compound & system & method & remark & electronic reaction energy [eV] & reaction free energy with each gas at 1 bar (200 °C) [eV] & reaction free energy with each gas at 1 bar (300 °C) [eV] & reaction free energy with each gas at 1 bar (400 °C) [eV] \\
\hline
reaction 65/3 CuAl2(s) + Cu(hfac)(cod)(g) → 2/3 Al2O3(s) + 13/3 Al4C3(s) + 2 AlF3(s) + 68/3 CuAl(s) + 13/2 H2(g) & cod: 1,5-cyclooctadiene, hfac: hexafluoroacetylacetonate & r²SCAN+rVV10//rev-vdW-DF2 & this method missed its lab check, putting depositions too far uphill & -32.72 & -35.60 & -35.84 & -36.08 \\
the reaction W((CH3)3CN)2(N(CH3)2)2(g) + 12 O3(g) → W(s) + 12 CO(g) + 15 H2(g) + 2 N2(g) + 12 O2(g) & - & RPBE//rev-vdW-DF2 & this method missed its lab check, putting depositions too far uphill & -22.86 & -45.10 & -49.00 & -52.89 \\
the reaction Co(iPr-dad)2(g) + 2 SiH4(g) → CoSi2(s) + 2 iPr-dad(g) + 4 H2(g) & iPr-dad: 1,4-diisopropyl-1,4-diazabutadiene & rev-vdW-DF2 & this method missed its lab check, putting depositions too far uphill & -1.23 & -3.28 & -3.66 & -4.06 \\
reaction 2 Co(acac)2(g) + 7 SiCl4(g) → Co2Si(s) + 6 SiCl2(g) + 6 C2H2(g) + 8 CO(g) + 16 HCl(g) & acac: acetylacetonate & r²SCAN+rVV10//rev-vdW-DF2 & this method missed its lab check, putting depositions too far uphill & 51.82 & 28.42 & 24.17 & 19.93 \\
reaction Mo(CH2CHCH2)Cp(CO)2(g) + 7 O2(g) → Mo(s) + 6 CO2(g) + 4 CO(g) + 5 H2(g) & - & optB88-vdW//rev-vdW-DF2 & this method missed its lab check, putting depositions too far uphill & -23.85 & -29.06 & -29.96 & -30.86 \\
reaction 2 Ti(C6H6)2(g) + 1/2 Si2Cl6(g) → TiSi(s) + TiCl3(g) + 2 C6H6(g) + 6 C2H2(g) & - & optB88-vdW//rev-vdW-DF2 & this method missed its lab check, putting depositions too far uphill & 12.05 & 6.20 & 5.09 & 3.98 \\
reaction Ni(EtCp)2(g) + SiH3N(CH3)2(g) → NiSi(s) + 2 cyclo[C(CHCH3)CHCHCHCH](g) + CH3NCH2(g) + 3 H2(g) & - & rev-vdW-DF2 & this method missed its lab check, putting depositions too far uphill & 1.71 & -1.35 & -1.87 & -2.41 \\
the reaction Ni(CH2CHCH2)Cp(g) + 88/5 O3(g) → Ni(s) + 8 CO2(g) + 17/5 H2(g) + 88/5 O2(g) + 8/5 H2O(g) & - & r²SCAN+rVV10//rev-vdW-DF2 & this method missed its lab check, putting depositions too far uphill & -67.79 & -75.83 & -77.46 & -79.07 \\
the reaction Ir(CH2CHCH2)(CO)3(g) + 19/2 O3(g) → Ir(s) + 6 CO2(g) + 2 H2(g) + 19/2 O2(g) + 1/2 H2O(g) & - & RPBE//rev-vdW-DF2 & this method missed its lab check, putting depositions too far uphill & -34.30 & -39.02 & -39.97 & -40.91 \\
the reaction Cu(P(CH3)3)Cp(g) + 15/2 N2O(g) → Cu(s) + P(CH3)3(g) + 5 CO(g) + 15/2 N2(g) + 5/2 H2O(g) & - & RPBE//rev-vdW-DF2 & this method missed its lab check, putting depositions too far uphill & -13.94 & -20.17 & -21.33 & -22.50 \\
the reaction Ru(dmbd)(CO)3(g) + 5 O3(g) → Ru(s) + 9 CO2(g) + 5 H2(g) & dmbd: 2,3-dimethylbutadiene & optB88-vdW//rev-vdW-DF2 & this method missed its lab check, putting depositions too far uphill & -36.61 & -41.86 & -42.81 & -43.76 \\
reaction of RhH(PF3)4(g) with 9/2 O3(g) to give Rh(s), 4 POF3(g), 9/2 O2(g) and 1/2 H2O(g) & - & optB88-vdW//rev-vdW-DF2 & this method missed its lab check, putting depositions too far uphill & -16.54 & -18.66 & -19.12 & -19.56 \\
the reaction Ni(dmap)2(g) + 2 SiH3N(CH3)2(g) → NiSi2(s) + Hdmap(g) + CH3N(CH3)CH2C(CH3)O(g) + 2 HN(CH3)2(g) + 2 H2(g) & Hdmap: 1-dimethylamino-2-propanol, dmap: 1-dimethylamino-2-propoxide & rev-vdW-DF2 & this method missed its lab check, putting depositions too far uphill & -0.78 & -2.99 & -3.45 & -3.90 \\
reaction Ni(CH2CHCH2)Cp(g) → Ni(s) + 11/2 C(s) + 5/2 CH4(g) & - & rev-vdW-DF2 & this method missed its lab check, putting depositions too far uphill & -4.39 & -5.11 & -5.25 & -5.38 \\
reaction MoCl5(g) + 13/6 SiH3CH3(g) → MoSi2(s) + 1/6 SiCl3CH3(g) + 2 CH4(g) + 9/2 HCl(g) & - & rev-vdW-DF2 & this method missed its lab check, putting depositions too far uphill & -2.07 & -3.84 & -4.21 & -4.58 \\
reaction Co(iPr-dad)2(g) + 3/2 Al(CH3)2Cl(g) → CoAl(s) + 1/2 AlCl3(g) + 13/6 CH3CHCH2(g) + 5/2 C2H4(g) + 4 HCN(g) + 7/2 CH4(g) & iPr-dad: 1,4-diisopropyl-1,4-diazabutadiene & optB88-vdW//rev-vdW-DF2 & this method missed its lab check, putting depositions too far uphill & 5.86 & -2.36 & -3.90 & -5.42 \\
overall deposition reaction PtF6(g) + 3/2 Si2H6(g) → Pt(s) + 3 SiF2(g) + 9/2 H2(g) & - & optB88-vdW//rev-vdW-DF2 & this method missed its lab check, putting depositions too far uphill & -12.04 & -15.44 & -16.09 & -16.73 \\
the reaction 3 Cu(P(CH3)3)Cp(g) + 3/2 [Al(CH3)2Cl]2(g) → Cu3Al(s) + Al(CH3)2Cp(g) + AlCl3(g) + 2 CpH(g) + 3 P(CH3)3(g) + 2 C2H4(g) + H2(g) & - & r²SCAN+rVV10//rev-vdW-DF2 & this method missed its lab check, putting depositions too far uphill & 2.96 & -0.78 & -1.47 & -2.13 \\
reaction Ti(CH3CH(CH3)O)4(g) + 7/2 N2H4(g) → TiN(s) + 4 CH3C(CH3)O(g) + 6 NH3(g) & - & rev-vdW-DF2 & this method missed its lab check, putting depositions too far uphill & -2.39 & -7.14 & -8.02 & -8.89 \\